1. RbKAs (R-3m): r²SCAN average volume per atom 36.2 Å³/atom